Simulation summary

Crystal & Case & Functional & Remark & Result \\
\hline
InAs (F-43m) with Sb on 6.25% of the As sites (1.1×10²¹ cm⁻³) & periodic array of neutral dopants, at the undoped r2SCAN+rVV10 lattice, no spin-orbit coupling & HSE06 on r2SCAN geometries & not checked against measurements & number of free charge carriers in the host bands per impurity atom 0.00; calculated E_g (undoped host) 0.377 eV; energy separation of filled and empty bands in the doped crystal at the calculated k-points 0.410 eV \\
2H-MoTe2 (P63/mmc) with F on 2.08% of the Te sites (5.4×10²⁰ cm⁻³) & bulk layered crystal, periodic array of neutral dopants, at the undoped r2SCAN+rVV10 lattice, site symmetry m, no spin-orbit coupling & r2SCAN on r2SCAN+rVV10 geometries & not checked against measurements; another form is close in energy, and other methods may prefer it; one dopant per cell can't show mixed charge states & number of free charge carriers in the host bands per impurity atom 0.00 \\
O-doped BP (F-43m, 6.25% of P sites substituted, 2.7×10²¹ cm⁻³) & regular array of uncharged dopant atoms, r2SCAN-optimized cell of the undoped host, site point group 3m, spin-orbit effects omitted & TASK on r2SCAN geometries & not checked against measurements; one dopant per cell can't show mixed charge states & number of free charge carriers in the host bands per impurity atom 0.00 \\
O-doped BAs (F-43m, 3.12% of As sites substituted, 1.1×10²¹ cm⁻³) & periodic impurities in the neutral charge state, lattice vectors from r2SCAN before doping, defect point group C_2v, SOC off & TASK on r2SCAN geometries & not checked against measurements; another form is close in energy, and other methods may prefer it; one dopant per cell can't show mixed charge states & number of free charge carriers in the host bands per impurity atom 0.00 \\